Simulation summary

When an In atom (neighbours O at 2.06, 2.11, 2.19 and 2.28 Å; H at 1.80 Å; nearest metal Ga at 3.23 Å; 1.8 Å from the defect) at an O vacancy holding one H (charge 0; as H on metal; the missing O was bonded to 4 In; nearest metals In at 2.2 Å, In at 2.3 Å, In at 2.6 Å, In at 2.7 Å and Ga at 3.6 Å) in low-density a-InGaZnO4 model with ρ = 5.53 g·cm⁻³ is calculated with HSE06 on r²SCAN geometries (remark: not checked against measurements; a learned potential made the glass; this method's Ga and In couplings were 30 to 70% too small in two measured radicals; the isotropic part lacks core polarization; this form is never the stable one in HSE06), the ¹¹⁵In isotropic hyperfine coupling constant is 350 MHz, the ¹¹⁵In hyperfine interaction along the principal axis of weakest coupling is 337 MHz, the middle eigenvalue of the In-115 hyperfine matrix (ordered by magnitude) is 338 MHz and the strongest principal hyperfine coupling to the indium-115 nucleus is 375 MHz.